When H bound to the Nb vacancy in NbSi₂ (niobium disilicide) (P6₂22, No. 180) (hydrogen with 2 Si and 1 Nb in its coordination shell) is calculated with r2SCAN meta-GGA, the nearest H–Si separation is 1.76 Å, the nearest H–Nb separation is 1.89 Å and the distance from H to the nearest ideal Nb lattice site (vacant) is 1.71 Å.